compound & case & functional & remark & result \\
\hline
amorphous multicomponent oxide with In, Ga and Zn cations in a mole ratio of 4:2:3 & Ga atom (bonded to 4 O at 1.82 to 1.88 Å), quenched sample no. 3, free of defects & HSE06 on r2SCAN geometries & such values missed their lab check; a learned potential made the glass & ⁷¹Ga quadrupolar coupling constant C_Q 15.0 MHz \\
amorphous InGaZnO$_{4}$ & Ga atom (bonded to 4 O; 3.36 Å from the defect) at an O vacancy holding two H (charge 0; as two H on metals; the missing O was bonded to 3 In and 1 Ga; nearest metals Ga at 1.7 Å, In at 2.1 Å, In at 2.3 Å, In at 2.6 Å and Zn at 3.4 Å) & r2SCAN & such values missed their lab check; a learned potential made the glass & ⁷¹Ga quadrupolar coupling constant C_Q 16.4 MHz; electric field gradient asymmetry parameter 0.69 \\
amorphous In-Ga-O with In:Ga = 1:5 & Ga atom (bonded to 4 O; 3.59 Å from the defect) at an O vacancy holding two H (charge 0; as two H on metals; the missing O was bonded to 3 Ga; nearest metals Ga at 2.0 Å, Ga at 2.0 Å, Ga at 2.5 Å, Ga at 3.2 Å and Ga at 3.6 Å) & r2SCAN & such values missed their lab check; a learned potential made the glass & ⁷¹Ga quadrupolar coupling constant C_Q 22.7 MHz; electric field gradient asymmetry parameter 0.83 \\
amorphous In-Ga-Zn oxide (In:Ga:Zn = 2:1:2) & Ga atom (bonded to 5 O; 2.60 Å from the defect) at interstitial H (charge -1; as a hydroxyl; nearest metals Ga at 2.5 Å, Ga at 2.6 Å, Zn at 2.7 Å, Zn at 2.7 Å and Zn at 3.0 Å) & HSE06 on r2SCAN geometries & such values missed their lab check; a learned potential made the glass; it may ionize in a larger cell; metals trap two of the electrons, and in HSE06 such forms are almost never as stable as charge +1; includes a lasting rearrangement of the glass & ⁷¹Ga quadrupolar coupling constant C_Q -23.0 MHz \\
amorphous multicomponent oxide with In, Ga and Zn cations in a mole ratio of 3:1:1 & Ga atom (with a share of the trapped electrons; neighbours O at 1.87, 1.87 and 1.92 Å; nearest metal Zn at 2.33 Å; 3.32 Å from the defect) at interstitial H (charge -1; as a hydroxyl; nearest metals In at 2.6 Å, In at 2.6 Å, In at 3.2 Å, Ga at 3.3 Å and Zn at 3.7 Å) & r2SCAN & such values missed their lab check; a learned potential made the glass; metals trap two of the electrons, and in HSE06 such forms are almost never as stable as charge +1 & ⁷¹Ga quadrupolar coupling constant C_Q -25.1 MHz; electric field gradient asymmetry parameter 0.44 \\
amorphous Ga$_{2}$O$_{3}$ & Ga atom (bonded to 5 O at 1.89 to 1.99 Å), quenched sample no. 2, free of defects & HSE06 on r2SCAN geometries & such values missed their lab check; a learned potential made the glass & ⁷¹Ga quadrupolar coupling constant C_Q 14.3 MHz \\
amorphous In-Ga oxide (In:Ga = 1:1) & Ga atom (bonded to 4 O; to 5 O without the defect; 3.98 Å from the defect) at an O vacancy holding one H (charge +1; as H on metal; the missing O was bonded to 2 In and 2 Ga; nearest metals In at 2.2 Å, Ga at 2.4 Å, Ga at 2.4 Å, In at 2.8 Å and Ga at 3.4 Å) & LAK on r2SCAN geometries & such values missed their lab check; a learned potential made the glass & ⁷¹Ga quadrupolar coupling constant C_Q -23.7 MHz \\
amorphous multicomponent oxide with In, Ga and Zn cations in a mole ratio of 1:3:2 & Ga atom (neighbours O at 1.86, 1.89, 1.95 and 2.11 Å; H at 1.70 Å; nearest metal Zn at 2.87 Å; 1.7 Å from the defect) at an O vacancy holding one H (charge -1; as H on metal; the missing O was bonded to 3 Ga and 1 Zn; nearest metals Ga at 2.0 Å, Ga at 2.2 Å, Ga at 2.4 Å, Zn at 2.4 Å and Ga at 3.0 Å) & HSE06 on r2SCAN geometries & such values missed their lab check; a learned potential made the glass; it may ionize in a larger cell; metals trap two of the electrons, and in HSE06 such forms are almost never as stable as charge +1; includes a lasting rearrangement of the glass & ⁷¹Ga quadrupolar coupling constant C_Q 9.1 MHz; electric field gradient asymmetry parameter 0.29 \\
amorphous In-Ga-Zn oxide (In:Ga:Zn = 1:1:4) & Ga atom (bonded to 4 O; 2.75 Å from the defect) at interstitial H (charge +1; as a hydroxyl; nearest metals Zn at 2.3 Å, Zn at 2.5 Å, Zn at 2.5 Å, In at 2.6 Å and Ga at 2.7 Å) & r2SCAN & such values missed their lab check; a learned potential made the glass & ⁷¹Ga quadrupolar coupling constant C_Q -15.0 MHz; electric field gradient asymmetry parameter 0.36 \\
amorphous multicomponent oxide with In, Ga and Zn cations in a mole ratio of 5:1:3 & Ga atom (bonded to 4 O; 2.22 Å from the defect) at interstitial H (charge -1; as H on metal; nearest metals In at 1.9 Å, In at 2.1 Å, Ga at 2.2 Å, Zn at 3.0 Å and Zn at 3.1 Å) & HSE06 on r2SCAN geometries & such values missed their lab check; a learned potential made the glass; usually not the lowest form at this charge & ⁷¹Ga quadrupolar coupling constant C_Q -13.9 MHz \\
amorphous multicomponent oxide with In, Ga and Zn cations in a mole ratio of 2:3:1 & Ga atom (bonded to 4 O; 2.76 Å from the defect) at interstitial H (charge -1; as H on metal; nearest metals Ga at 1.8 Å, In at 2.0 Å, Ga at 2.8 Å, Ga at 3.0 Å and Ga at 3.2 Å) & HSE06 on r2SCAN geometries & such values missed their lab check; a learned potential made the glass; usually not the lowest form at this charge & ⁷¹Ga quadrupolar coupling constant C_Q 19.6 MHz \\
amorphous In-Ga-O with In:Ga = 1:2 & Ga atom (with a share of the trapped electrons; neighbours O at 1.88, 1.97, 1.98 and 1.99 Å; nearest metal Ga at 2.72 Å; 1.74 Å from the defect) at an O vacancy (charge 0; the missing O was bonded to 1 In and 2 Ga; nearest metals Ga at 1.6 Å, Ga at 1.7 Å, In at 2.2 Å, In at 3.3 Å and Ga at 3.5 Å) & r2SCAN & such values missed their lab check; a learned potential made the glass & ⁷¹Ga quadrupolar coupling constant C_Q 23.1 MHz; electric field gradient asymmetry parameter 0.78 \\
amorphous multicomponent oxide with In, Ga and Zn cations in a mole ratio of 4:1:1 & Ga atom (bonded to 5 O; 2.96 Å from the defect) at an O vacancy holding one H (charge -1; as H on metal; the missing O was bonded to 2 In and 2 Ga; nearest metals Ga at 1.8 Å, Ga at 2.2 Å, In at 2.3 Å, In at 2.3 Å and Ga at 3.4 Å) & HSE06 on r2SCAN geometries & such values missed their lab check; a learned potential made the glass; the structure isn't a minimum in HSE06; it may ionize in a larger cell; metals trap two of the electrons, and in HSE06 such forms are almost never as stable as charge +1 & ⁷¹Ga quadrupolar coupling constant C_Q 24.5 MHz \\
amorphous Ga-Zn-O with Ga:Zn = 5:1 & Ga atom (bonded to 4 O; 3.14 Å from the defect) at interstitial H (charge -1; as H on metal; nearest metals Ga at 1.6 Å, Ga at 2.1 Å, Ga at 3.0 Å, Ga at 3.1 Å and Zn at 3.3 Å) & HSE06 on r2SCAN geometries & such values missed their lab check; a learned potential made the glass; usually not the lowest form at this charge; includes a lasting rearrangement of the glass; the sign means little, as η is near 1 & ⁷¹Ga quadrupolar coupling constant C_Q -19.7 MHz \\
amorphous multicomponent oxide with In, Ga and Zn cations in a mole ratio of 2:1:1 & Ga atom (bonded to 4 O; 2.59 Å from the defect) at interstitial H (charge +1; as a hydroxyl; nearest metals In at 2.6 Å, Ga at 2.6 Å, In at 2.6 Å, Ga at 2.6 Å and In at 2.9 Å) & LAK on r2SCAN geometries & such values missed their lab check; a learned potential made the glass; includes a lasting rearrangement of the glass & ⁷¹Ga quadrupolar coupling constant C_Q -14.4 MHz \\
amorphous multicomponent oxide with In, Ga and Zn cations in a mole ratio of 3:1:2 & Ga atom (bonded to 4 O at 1.83 to 1.88 Å), quenched sample no. 4, free of defects & HSE06 on r2SCAN geometries & such values missed their lab check; a learned potential made the glass & ⁷¹Ga quadrupolar coupling constant C_Q 15.8 MHz \\